We ran TASK on interstitial-type F defect near the boundary of non-crystalline HfO$_{2}$ on non-crystalline InGaZn$_{4}$O$_{7}$ (z = 4.6 Å into a-HfO$_{2}$ (z = 0 at interface 1), nearest bonded atoms 2 Hf at q = +1 and 3 Hf at q = -1) (remark: one site in one model; includes a wider rearrangement of the stack; involves a charge at which the stack's own anions bond to each other; its depth differs with its charge; the same calculation in HSE06 missed its lab check) and found that its transition level above valence band of amorphous InGaZn4O7 (+1/-1) is 0.53 eV.